DFT results

| crystal | case | functional | remark | result |
|---|---|---|---|---|
| pristine am-Al2O3 surface | surface Al atom (bonded to 3 O, and to C and Zn of the adsorbate; level with the adsorbate-free surface's top heavy atom) beside intact adsorbed ZnEt2, coverage 0.90 per nm² | PBEsol ΔSCF on r2SCAN+rVV10 geometries | its lab check passed, but had no case like this; one small patch, and a learned potential made the glass; at best metastable, as a reacted form is lower; a bond of the surface opens | core-level Al 2p3/2 binding-energy shift (relative to the substrate's own line) -1.15 eV |
| (0001) face of AlN with three quarters of its outermost aluminum atoms bound to OH and the remainder to H2O | Al atom (bonded to 3 Cl, and to 3 O of the surface) of intact adsorbed AlCl3, coverage 1.00 per nm² | PBEsol ΔSCF on r2SCAN+rVV10 geometries | its lab check passed, but had no case like this; the slab has an unscreened polarization field; the surface is metastable, as it has a lower form; the slab's own field lowers the top's lines by roughly 0.55 eV against the substrate's; a bond of the surface opens | core-level Al 2p3/2 binding-energy shift (relative to the substrate's own line) 0.69 eV |
| hydroxylated hexagonal La2O3(0001) (10.0 OH/nm²) | Al atom (in CH4AlO; bonded to O and C, and to 2 O of the surface) of the adsorbed product of the step O-AlMe2* + H2O → O-AlMe(OH)* + CH4 (earlier: AlMe3 monomer binds at O-H and loses Me as CH4), coverage 0.83 per nm² | HSE06 ΔSCF on r2SCAN+rVV10 geometries | not checked against measurements; one of several forms of this termination; the surface is metastable, as it has a lower form; the product may have lower forms; a little less sure, as it converged slowly | core-level Al 2p3/2 binding-energy shift (relative to Al bonded to 3 C in gaseous AlMe3) -2.35 eV |